Calculated properties

According to r²SCAN+rVV10//rev-vdW-DF2, the reaction MoO2Br2* + Si* → MoO2Br* + SiBr* on Si-terminated tetragonal MoSi2(112) (remark: this method puts whole depositions too far uphill; the surface itself rearranges) has a ΔE of reaction with adsorbates at infinite separation of -0.74 eV.
According to r²SCAN+rVV10//rev-vdW-DF2, the surface dissociation step CHOH* + * → HCO* + H* on Co/Si-terminated CoSi2(110) (remark: not checked against measurements) has a ΔE of reaction with adsorbates at infinite separation of -0.45 eV.
According to optB88-vdW//r²SCAN+rVV10, the reaction HfCl4 → HfCl3* + Cl* at a full inhibitor layer of trichloro(propyl)silane (bound by Si(nPr)Cl3 → SiC3H7Cl* + 2 Cl*; 1.3 per nm²), less one molecule per cell, on clean (0001) surface of ruthenium (1.57 nm² supercell) (remark: not checked against measurements; the inhibitors move aside, over an unknown barrier) has a reaction energy with the products still adsorbed, referenced to the separated reactants of -2.45 eV.
According to r²SCAN+rVV10, the reaction Mo(NtBu)2(NMe2)2 → Mo(NtBu)(NMe2)2* + NtBu* (Mo(NtBu)2(NMe2)2 = bis(tert-butylimido)bis(dimethylamido)molybdenum) at a full inhibitor layer of acetic acid (bound by AcOH → C2H3O* + O* + ½ H2; 3.9 per nm²) on clean (110) surface of molybdenum (1.54 nm² supercell) (remark: not checked against measurements; the inhibitors move aside, over an unknown barrier) has a reaction energy with the products still adsorbed, referenced to the separated reactants of -0.96 eV.
At the rev-vdW-DF2//r²SCAN+rVV10 level, the etch step (*Cl)2(*OH)3InCl → the surface without it + InCl3(g) (InCl3 leaving; once the site has reacted with 3 HCl) on bare amorphous InGaZnO4 surface (1.16 nm² surface cell) (remark: not checked against measurements; one patch of a glass that a learned potential made) shows a ΔE_rxn (to separated products) of 1.79 eV.
At the r²SCAN+rVV10//rev-vdW-DF2 level, the reaction CH3CH* → CH3C* + H* on Al-terminated θ-CuAl2(001) (remark: not checked against measurements) shows a ΔE of reaction with adsorbates at infinite separation of 0.56 eV.
At the r²SCAN+rVV10 level, the reaction Si-N + HF → Si-F + H-N of one molecule with one Si-N bond in non-crystalline SiOCN with 11 atom % H (represented by Si40O40N18C10H14) (for one 1.73 Å bond between the attacked Si (bound to 3 O, 1 N) and the leaving N (bound to 1 H, 2 Si, at 116° and 116° to the bond), selected for a low-energy transition state) (remark: this method missed its lab check on reaction energies; the glass is a bond-switching model) shows a product-state energy with the free molecule plus empty glass as the zero of energy (negative = more stable) of -0.61 eV.
According to RPBE//rev-vdW-DF2, the reaction Mo(N(CH3)2)2* → Mo(CH3NCH2)(N(CH3)2)* + H* on Si-terminated Mo3Si(110) (remark: this method puts whole depositions too far uphill) has a ΔE of reaction with adsorbates at infinite separation of 0.27 eV.
At the RPBE//r²SCAN+rVV10 level, the etch step *TiCl3 + HCl(g) → *TiCl3-Cl + H (on 1 O) (HCl splitting its H-Cl bond; once the site has reacted with 3 HCl) on clean anatase TiO2 (101) slab (1.16 nm² surface cell) (remark: not checked against measurements; other bonds change too; the product isn't quite the equation's) shows an E(product) − E(separated reactants) of 0.02 eV.
At the r²SCAN on r²SCAN+rVV10 geometries level, the reaction Si-O + H2 → Si-H + H-O of one molecule with one Si-O bond in porous carbon-doped oxide (SiCOH) with a methyl-to-silicon ratio of 2:3 (Si27C18O45H54 supercell) (typical-bond average, N = 3) (remark: the same calculation in r2SCAN+rVV10 missed its lab check on reaction energies; the glass is a bond-switching model) shows a product-state energy with the free molecule plus empty glass as the zero of energy (negative = more stable) of 1.31 eV.
According to RPBE//rev-vdW-DF2, the reaction Ti(CH3CH(CH3)O)3(NH2)* → Ti(CH3CH(CH3)O)3(NH)* + H* on N/Ti-terminated TiN(100) (remark: this method puts whole depositions too far uphill) has a ΔE of reaction with adsorbates at infinite separation of 0.86 eV.
According to HSE06-D3(BJ)//r²SCAN+rVV10, the reaction SiCl2* → SiCl* + Cl* (decomposition of an adsorbed fragment; the group's Cl moves to a surface Si atom that is two bonds from its site) bridging the two atoms of one dimer (Si and Si) on otherwise clean pseudomorphic Si0.5Ge0.5(001)-2×1 on Si (−2.0% in-plane strain) (2.36 nm² surface cell) (remark: not checked against measurements; one random arrangement of the alloy) has a reaction energy of 0.04 eV and an energy of reaction to the product, lowest-energy site found of 0.07 eV.
At the rev-vdW-DF2//r²SCAN+rVV10 level, the reaction NH2* + H* → NH3(g) (recombinative desorption) at two neighbouring top atoms (Ga-NH2 and Ga-H) on otherwise H-passivated GaN(0001) slab in which one Si replaces the nearest like top-layer atom not bonded to the reactive site (H-covered to 0.75 monolayer, 1.05 nm² periodic surface cell) (remark: not checked against measurements; the surface rearranged as it relaxed) shows a ΔE_rxn (separated products) of 2.55 eV, a ΔE(ads. products), pre-desorption reaction energy of 1.13 eV and an energy required to desorb the gaseous product of 1.43 eV.
According to RPBE//r²SCAN+rVV10, the etch step *WBr2 + *Br → WBr3(g) (the W is an adatom, and takes Br from the terrace) on (110) surface of tungsten carrying 0.9 Br per nm² on the terrace (1.13 nm² surface cell) (remark: not checked against measurements) has a reaction energy with the adsorbed products as the final state of 0.85 eV.
According to rev-vdW-DF2, the elementary step BH2Cl* + * → BH2* + Cl* on Cu(111) (remark: not checked against measurements) has a ΔE of reaction with adsorbates at infinite separation of 0.09 eV.
At the r²SCAN+rVV10 level, the etch step *PtF5 + *F → PtF6(g) (the Pt is an adatom, and takes F from the terrace) on (111) surface of platinum carrying 0.9 F per nm² on the terrace (1.07 nm² surface cell) (remark: not checked against measurements; its electronic state is in doubt; other bonds change too) shows a reaction energy with the adsorbed products as the final state of 0.10 eV.
According to rev-vdW-DF2//r²SCAN+rVV10, the etch step (*Ge)2SiF2 + F2(g) → (*Ge)SiF3 + *GeF (F2 breaking the Si-Ge back bond; once the site has reacted with 1 F2; Ge in place of three of the site's Si neighbours) on Si(100)-(2×1), with one F on each dimer atom (1.18 nm² cell) (remark: not checked against measurements; a ligand bridges two atoms, which the equation doesn't show) has an E(product) − E(separated reactants) of -6.61 eV.
According to rev-vdW-DF2//r²SCAN+rVV10, the reaction N-H* + Si2Cl6 → N-Si(SiCl3)Cl2* + HCl on amorphous Si3N4 surface with 4.3 NH2 nm⁻² and 4.3 NH nm⁻² (1.16 nm² supercell) (remark: not checked against measurements; its edge-sharing tetrahedra may be unusually reactive; one patch of a glass that a learned potential made; the slab has a lower form) has a ΔE, separated reactants → separated products of -0.31 eV.
According to optB88-vdW//rev-vdW-DF2, the reaction TiCp2* → Ti(cyclo[CCHCHCHCH])(Cp)* + H* on Al-terminated Al3Ti(110) (remark: this method puts whole depositions too far uphill; a bond is so stretched that an adsorbate may be little more than its pieces) has a ΔE of reaction with adsorbates at infinite separation of -0.33 eV.
At the HSE06-D3(BJ)//r²SCAN+rVV10 with a ωB97M-V cluster correction level, the reaction O-SiH3* + NH2 → O-SiH2* + NH3 (hydrogen abstraction by a radical; following O-H* + SiH3(NiPr2) → O-SiH3* + HNiPr2; the grafted Si is bonded to one O of the surface) on α-cristobalite SiO2(101) with 4.9 single silanols per nm² (1.63 nm² cell) (remark: not checked against measurements) shows an E(separated products) − E(separated reactants) of -0.71 eV, an E(adsorbed products before desorption) − E(separated reactants) of -1.27 eV and a ΔE_des (gaseous product) of 0.56 eV.
At the r²SCAN+rVV10//rev-vdW-DF2 level, the reaction CH3CH(CH3)NCCH3* → CH3CH(CH3)NCCH2* + H* on Al/Ni-terminated NiAl(110) (remark: not checked against measurements) shows a ΔE of reaction with adsorbates at infinite separation of 0.20 eV.
At the r²SCAN+rVV10 level, the reaction O-H* + Hf(MeCp)2Me(OMe) → O-Hf(MeCp)2(OMe)* + CH4 (Hf(MeCp)2Me(OMe) = methoxo(methyl)bis(methylcyclopentadienyl)hafnium) at a full inhibitor layer of acetylacetone (enol) (bound by Hacac + OH* → C5H7O2* + H2O; 3.3 per nm²) on amorphous HfO2 with 6.7 OH per nm² (1.19 nm² cell) (remark: not checked against measurements; a surface atom is drawn up, over an unknown barrier; one patch of a glass that a learned potential made) shows a reaction energy with the products still adsorbed, referenced to the separated reactants of 0.17 eV.
According to RPBE//rev-vdW-DF2, the reaction Ni(Me-amd)* → Ni(CH3NC(CH3)NCH2)* + H* on Ni(111) (Me-amd: N,N'-dimethylacetamidinate) (remark: this method puts whole depositions too far uphill) has a ΔE of reaction with adsorbates at infinite separation of -0.23 eV.
At the optB88-vdW//rev-vdW-DF2 level, the reaction CNH* → CN* + H* on Ni-terminated δ-Ni2Si(100) (axes b < a < c) (remark: not checked against measurements) shows a ΔE of reaction with adsorbates at infinite separation of -0.13 eV.